When disilicon carbide (space group P2/m) is calculated with LAK, the electronic DOS in a window of about ±0.4 eV centered on the Fermi energy is 0.099 states/eV per atom.

When the Hf_{Ta} defect (next to 4 Ga, 8 Ta and 3 Zr) in ZrTa₃Ga₂ (space group Fmm2) (1-in-18 replacement) is calculated with v2-sregTM, the electronic DOS in a window of about ±0.4 eV centered on the Fermi energy is 0.474 states/eV per atom.

When SnSi₄C₃Ge₂ (space group P3m1) is calculated with r2SCAN meta-GGA, the electronic DOS in a window of about ±0.4 eV centered on the Fermi energy is 0.137 states/eV per atom.

When the Ru_{Rh} defect in YRh₄Ge₂ (space group P4₂/mnm) (1-in-16 replacement) is calculated with r2SCAN meta-GGA, the electronic DOS in a window of about ±0.4 eV centered on the Fermi energy is 0.631 states/eV per atom.

We ran DFT (PBEsol) on the Mo_{Nb}⁰ defect in Nb₃Mo₃PtAl (space group R3) (cell size N_atoms = 32) and found that its electronic DOS in a window of about ±0.4 eV centered on the Fermi energy is 1.042 states/eV per atom.

We ran MS-PBEl on the Va_{Zr}⁰ defect in ZrTa₃C₄ (space group I4/mmm) (cell size N_atoms = 32) and found that its electronic DOS in a window of about ±0.4 eV centered on the Fermi energy is 0.239 states/eV per atom.

When Ta₄SbS₇ (space group C2/m) (close dopant pair) is calculated with rVV10, the electronic DOS in a window of about ±0.4 eV centered on the Fermi energy is 0.574 states/eV per atom and the binding energy E_b of the defect pair (negative for attraction) is -0.258 eV.

When the Sb_{Sn} defect in YScPd₄Sn₂ (space group R-3m) (1-in-8 replacement) is calculated with r2SCAN meta-GGA, the electronic DOS in a window of about ±0.4 eV centered on the Fermi energy is 0.453 states/eV per atom.

We ran r2SCAN meta-GGA on the S_{In}⁰ defect in Sc₄InC₂S (space group P-6m2) (cell size N_atoms = 32) and found that its electronic DOS in a window of about ±0.4 eV centered on the Fermi energy is 0.243 states/eV per atom.

When the Cu_{Mg} defect in AlB2-type magnesium diboride (12.5% Cu substitution) is calculated with HSE06 hybrid DFT, the electronic DOS in a window of about ±0.4 eV centered on the Fermi energy is 0.173 states/eV per atom.

When Cs₄KRb₃Cd₈Sb₄As₄ (space group P1) is calculated with DFT (PBEsol), the electronic DOS in a window of about ±0.4 eV centered on the Fermi energy is 0.092 states/eV per atom and the alloy formation enthalpy from the P1 parent compounds CsRbCd₂SbAs and CsKCd₂SbAs is 0.199 meV/atom.

We ran DFT-LDA on a neutral Ag-on-In antisite (8-fold site) in AgIn3 (space group Pm-3m) (24-atom cell) (remark: doubtful) and found that its electronic DOS in a window of about ±0.4 eV centered on the Fermi energy is 0.399 states/eV per atom.

When the O_{B} defect in Mn₅B₂Ge (space group Fmmm) (1-in-8 replacement) is calculated with HSE06 hybrid DFT (remark: doubtful: the cell isn't fully relaxed), the electronic DOS in a window of about ±0.4 eV centered on the Fermi energy is 0.370 states/eV per atom, the near-E_F spin polarization is -33.16 %, the cell spin magnetic moment is 80.56 μ_B and the maximum site-projected spin moment is 4.169 μ_B.

When the Va_{Ta}⁰ defect (6-fold site) in Ta₃InB₂ (space group P6₃/mmc) (cell size N_atoms = 36) is calculated with DFT (PBEsol), the electronic DOS in a window of about ±0.4 eV centered on the Fermi energy is 0.369 states/eV per atom.

When Fe substituting for Mn in ScMnGe (space group P4/nmm) (1 in 8) is calculated with DFT-LDA, the electronic DOS in a window of about ±0.4 eV centered on the Fermi energy is 0.878 states/eV per atom, the near-E_F spin polarization is -9.66 %, the cell spin magnetic moment is 15.25 μ_B and the maximum site-projected spin moment is 1.972 μ_B.

We ran DFT (PBEsol) on As substituting for Si in Mg2Si (space group Pnma) (1 in 16) and found that its electronic DOS in a window of about ±0.4 eV centered on the Fermi energy is 0.212 states/eV per atom.

When Nb₃ReSe₈ (space group Cm) is calculated with DFT (PBEsol), the electronic DOS in a window of about ±0.4 eV centered on the Fermi energy is 0.444 states/eV per atom and the maximum site-projected spin moment is 0.000 μ_B.

When Ti7GaN2 (space group Fm-3m) is calculated with HSE12 (remark: doubtful: the average over energy may be far from the value at the Fermi level itself, and can even change the other way), the electronic DOS in a window of about ±0.4 eV centered on the Fermi energy is 0.636 states/eV per atom.

We ran DFT (PBEsol) on the In_{Sc} defect in ScZrS (space group P4/nmm) (1-in-8 replacement) and found that its electronic DOS in a window of about ±0.4 eV centered on the Fermi energy is 0.744 states/eV per atom.

When argentous fluoride (space group P6₃/mmc) is calculated with optPBE-vdW, the electronic DOS in a window of about ±0.4 eV centered on the Fermi energy is 0.555 states/eV per atom.

We ran OFR2 on the Na_{Ti} defect in H-phase Ti₂AlN (1-in-16 replacement) and found that its electronic DOS in a window of about ±0.4 eV centered on the Fermi energy is 0.433 states/eV per atom.

When the C_{B} defect (next to 1 B and 8 Fe) in Fe₆B₂Ge (space group Immm) (1-in-8 replacement) is calculated with DFT (PBEsol), the electronic DOS in a window of about ±0.4 eV centered on the Fermi energy is 0.956 states/eV per atom, the near-E_F spin polarization is -24.55 %, the cell spin magnetic moment is 38.12 μ_B and the maximum site-projected spin moment is 1.955 μ_B.

We ran r2SCAN meta-GGA on Ni substituting for Cu (site 1 of 3) in Sc2Cu4Ga3Al (space group P-4m2) (1 in 16) and found that its electronic DOS in a window of about ±0.4 eV centered on the Fermi energy is 0.492 states/eV per atom.

We ran MS-B86bl on the Pd_{Au}⁰ defect (site 1 of 2) in La₈Ir₃PdAu₄ (space group R-3m) (cell size N_atoms = 32) and found that its electronic DOS in a window of about ±0.4 eV centered on the Fermi energy is 0.554 states/eV per atom.

We ran DFT-LDA on the Zr_{Ti} defect (site 2 of 4) in Ti₇C₃N₄ (space group R-3m) (14.3% Zr substitution) and found that its electronic DOS in a window of about ±0.4 eV centered on the Fermi energy is 0.325 states/eV per atom.

We ran LAK on the Au_{Al} defect in aluminium diboride (space group P6/mmm) (12.5% Au substitution) and found that its electronic DOS in a window of about ±0.4 eV centered on the Fermi energy is 0.141 states/eV per atom.

We ran optB86b-vdW on the Va_{Pd}⁰ defect (site 4 of 4) in Hf₂Pd₉Bi (space group P4/mmm) (cell size N_atoms = 24) and found that its electronic DOS in a window of about ±0.4 eV centered on the Fermi energy is 0.349 states/eV per atom.

When CaLaAl₂Si₂ (space group C2/m) is calculated with DFT-LDA, the electronic DOS in a window of about ±0.4 eV centered on the Fermi energy is 0.461 states/eV per atom.

When the Va_{Si}⁰ defect (site 2 of 4) in Ge₅Si₄C (space group Imm2) (cell size N_atoms = 50) is calculated with HSE06 hybrid DFT (remark: doubtful: the average over energy may be far from the value at the Fermi level itself, and can even change the other way), the electronic DOS in a window of about ±0.4 eV centered on the Fermi energy is 0.045 states/eV per atom.

When the Cu_{Zn} defect in TaRh₂Zn (space group I4/mmm) (1-in-8 replacement) is calculated with HSE06 hybrid DFT, the electronic DOS in a window of about ±0.4 eV centered on the Fermi energy is 0.238 states/eV per atom.

We ran DFT (PBEsol) on the Pt_{Ir} defect in IrCoCu₂Al₆ (space group P3m1) (1-in-4 replacement) and found that its electronic DOS in a window of about ±0.4 eV centered on the Fermi energy is 0.270 states/eV per atom.

We ran rVV10 on the Hᵢ⁰ defect in MnFeBr₄ (space group R-3m) (cell size N_atoms = 24) (remark: doubtful: the cell, or its vacuum, may be too small for this result) and found that its electronic DOS in a window of about ±0.4 eV centered on the Fermi energy is 0.297 states/eV per atom.